Calculations on a tetragonal Hf2Si (001)/monoclinic Ni5Ge3 (100) stack with r²SCAN+rVV10 yield an ideal work of separation (W_sep) of 4.85 J m-2, a shortest interatomic distance across the interface of 2.48 Å and a junction contact potential of -0.436 eV. With r²SCAN+rVV10, we obtain for a rock-salt InTe (100)/hexagonal SrAgP (10-14) stack, coincidence cell 2 (remark: this method failed a lab check: work of separation) an ideal work of separation (W_sep) of 0.946 J m-2. With r²SCAN+rVV10, we obtain for P63/mmc Na3P(10-10) on P42/mnm SnO2(101) an ideal work of separation (W_sep) of 1.26 J m-2, a shortest interatomic distance across the interface of 2.14 Å and an interfacial dipole energy of -2.79 eV. Calculations on the cubic PbS (100)/cubic CaTe (100) interface with r²SCAN+rVV10 with HSE06 band edges yield a valence-band edge of PbS above that of CaTe of 0.396 eV and a conduction-band edge of PbS above that of CaTe of -1.18 eV. With r²SCAN+rVV10, we obtain for P3121 GaPO4(0001) on P63/mmc WSe2(0001) an ideal work of separation (W_sep) of 0.333 J m-2, a shortest interatomic distance across the interface of 2.75 Å and an interfacial dipole energy of 0.982 eV. With r²SCAN+rVV10 with HSE06 band edges, we obtain for Pbca HfO2(010) on F-43m BN(100) a valence-band edge of HfO2 above that of BN of -1.85 eV and a conduction-band edge of HfO2 above that of BN of -1.63 eV. With r²SCAN+rVV10, we obtain for a Heusler Co2FeSi (100)/fcc Al (100) stack, coincidence cell 2 an ideal work of separation (W_sep) of 5.42 J m-2, a shortest interatomic distance across the interface of 2.48 Å and a junction contact potential of 0.0123 eV. With r²SCAN+rVV10 with HSE06 band edges, we obtain for W (110) on a BaWO4 (001) (scheelite type) substrate a Schottky barrier Φn of 1.66 eV. With r2SCAN, we obtain for N4Ta2Y (space group Cmcm) (partner: GaN(10-10), face: (0 1 0)) a r2SCAN-calculated adhesion work W_adh at the interface with GaN(10−10) of 1.46 J m-2, a wetting ratio on GaN(10−10) (r2SCAN) of 0.26 and a r2SCAN interfacial energy with GaN(10−10) of 3.22 J m-2. Calculations on Y2FeC2 (space group C2/m) with r2SCAN (remark: the crystal is unstable) yield an energy liberated by reaction with solid Al of 1.58 eV per Al atom. Calculations on a cubic VN (100)/body-centered tetragonal In (101) stack with r²SCAN+rVV10 yield an ideal work of separation (W_sep) of 0.874 J m-2, a shortest interatomic distance across the interface of 2.92 Å and a junction contact potential of -0.249 eV. Calculations on a film of Ti on AlGaAs2 (110) with r2SCAN yield an interface energy of -0.831 J m-2.